r²SCAN+rVV10 predicts that a surface O atom (bonded to 2 Zn, and to Hf of the adsorbate; 1.7 Å below the adsorbate-free surface's top heavy atom) beside intact adsorbed HfCl4 on wurtzite ZnO(10-10) fluorinated to 11.9 F/nm² (coverage 0.75 per nm²) (remark: the surface is metastable, as it has a lower form; at best metastable, as a reacted form is lower; a bond of the surface opens) has a smallest bonded O–Zn distance of 1.89 Å, a length of the longest oxygen–zinc bond of 1.95 Å and an O(surface)-Hf(adsorbate) bond distance of 2.08 Å.